compound & symmetry & theory & remark & E_f [eV atom⁻¹] & experiment \\
\hline
ordered Sc0.5Ga0.5N & I41/amd, no. 141 & DFT-PBE & doubtful: it includes the strain energy of another functional's geometry & -0.9 & - \\
MnSe & P63/mmc & SevenNet-0 (machine-learned potential) & - & -0.4 & MnSe (α, Fm-3m): formation enthalpy -177.9 kJ/mol (298.15 K, evaluated from high-temperature and solubility data) \\
baddeleyite-type NbNO & P21/c & DFT-PBEsol & - & -1.9 & - \\
TiCo6Si6 & P6/mmm & DFT-PBEsol & - & -0.7 & - \\
HgInO2 & P63/mmc, no. 194 & DFT-PBEsol & - & -1.0 & - \\
alpha-germanium monotelluride & R3m, no. 160 & DFT-PBEsol & - & -0.1 & formation enthalpy -7.8 kcal/mol (298 K) \\
Li2CrSe2 & P-4m2, no. 115 & DFT-r2SCAN & - & -1.0 & - \\
PbTi2ZrS6 & P4/mmm, no. 123 & DFT-PBE & - & -0.8 & - \\
Rb2TaNbO6 & Pm & MACE-MPA-0 (machine-learned potential) & doubtful: it relaxed to a cell whose proportions differ from the given one's by over 8% & -2.6 & - \\
SnSi6Ge7 & C2 & DFT-PBEsol & - & 0.0 & - \\
distrontium nitride & R-3m, no. 166 & PET-OMAD-S (machine-learned potential) & - & -0.6 & - \\
SnOS & P3m1, no. 156 & vdW-DF & - & -0.8 & - \\
NbSi4C5 & P3m1, no. 156 & PBE+D2 & doubtful: it includes the strain energy of another functional's geometry & -0.1 & - \\
Si6C5Ge & P3m1, no. 156 & r2SCAN+rVV10 & doubtful: it includes the strain energy of another functional's geometry & -0.1 & - \\
Ca2BiNbO6 & P4/mmm & LAK & doubtful: it includes the strain energy of another functional's geometry & -2.3 & - \\
Na2NBr & P-6m2, no. 187 & rev-vdW-DF2 & doubtful: it includes the strain energy of another functional's geometry & -0.8 & - \\